First-principles data

Task: estimate the r2SCAN+rVV10 result for C<sub>9</sub>H<sub>7</sub>N<sub>5</sub> (space group P-1, no. 2).
Answer: valence-band separation E<sub>v1</sub> − E<sub>v2</sub> 0.00 eV

Task: estimate the r2SCAN result for η-carbide Mo<sub>3</sub>Mn<sub>3</sub>C.
Answer: closest Mo–C contact distance 2.12 Å and nearest-neighbour Mn–Mn distance 2.45 Å

Q: What does r2SCAN give for Au<sub>6</sub>Sn<sub>2</sub>Bi (space group C2/c, no. 15)?
A: The heat of formation is 0.0 eV per atom.

Task: estimate the r2SCAN result for Fe<sub>2</sub>Co<sub>3</sub>Pt<sub>4</sub> (space group C2/m, no. 12).
Answer: Fe local moment 3.32 μB

Q: What does r2SCAN+U+rVV10 give for FrKMnBr4 (space group P21/m, no. 11)?
A: The Curie–Weiss temperature is -5.2 K.

Task: estimate the r2SCAN+rVV10 result for Ba<sub>2</sub>Ni<sub>3</sub> (space group P-3m1, no. 164).
Answer: number of 5p electrons per barium atom in filled states 6.0, occupied Ba 5p band center relative to the Fermi level -14.15 eV, number of 3d electrons per nickel atom in filled states 9.0 and occupied Ni 3d band center relative to the Fermi level -1.78 eV

Q: What does r2SCAN give for Ca<sub>4</sub>Cu<sub>3</sub>In (space group Pmm2, no. 25)?
A: The reflectance at 450 nm is 55 %, the reflectance at 550 nm is 68 %, the reflectance at 633 nm is 70 % and the reflectance at 650 nm is 70 %.

Q: What does r2SCAN+U give for SrNi<sub>2</sub>(PO<sub>4</sub>)<sub>2</sub> (space group P-1, no. 2)?
A: The hole effective mass m<sub>h</sub>* at 27° from [001] is 13 m_0 and the hole eff. mass (25° from a) is 41 m_0.

Q: What does r2SCAN+U give for Zn<sub>2</sub>VO<sub>4</sub> (space group C2/m, no. 12)?
A: The B/G is 1.56, the longitudinal acoustic velocity is 5.07 km/s, the transverse speed of sound is 2.98 km/s, the mean sound velocity v<sub>m</sub> is 3.30 km/s, the characteristic Debye temperature Θ is 449 K and the minimal lattice thermal conductivity (k<sub>min</sub>) is 1.3 W/m·K.

Task: estimate the r2SCAN shifted to the HSE06 gap result for MgZrN<sub>2</sub> (space group R-3m, no. 166).
Answer: refractive index perpendicular to the c axis at 589 nm 2.94 and real part of the refractive index for E ∥ c at 589 nm 2.69

Q: What does r2SCAN+rVV10 give for Mg<sub>2</sub>Ga<sub>2</sub>Se<sub>2</sub>S<sub>3</sub> (space group P-3m1, no. 164)?
A: The electron effective mass for density of states calculations is 0.21 m_0, the effective density of states for electrons at room temperature is 2.3e+18 per cm³, the spacing of the two lowest CBs is 0.51 eV, the hole effective mass is 2.2 m_0, the effective hole mass for density of states calculations is 4.7 m_0 and the effective DOS N<sub>v</sub> (T = 300 K) is 2.6e+20 per cm³.

Q: What does HSE06 give for AgNiTe (space group P4/nmm, no. 129)?
A: The calculated band gap is 0.0 eV.